Q: What does DD-r2SCAN give for a vacancy on the In sublattice (VIn) in zincblende InP (No. 216) (net spin 2 μB at charge -1 and 1 μB at charge -2) (remark: the same atoms are lower as another defect; the spin is unsure)?
A: The ΔQ (-1/-2) is 4.58 amu^½ Å and the largest atomic displacement between the -1 and -2 charge states is 0.41 Å.

Task: estimate the HSE06 result for a N interstitial defect (N$_\text{i}$) in low quartz (SiO$_2$) (net spin 1 μB at charge -2 and 0 μB at charge -3, in a metastable form at charge -3) (remark: one charge is never the lowest (negative U); an unsure charge correction).
Answer: ΔQ (-2/-3) 9.74 amu^½ Å and largest atomic displacement between the -2 and -3 charge states 0.67 Å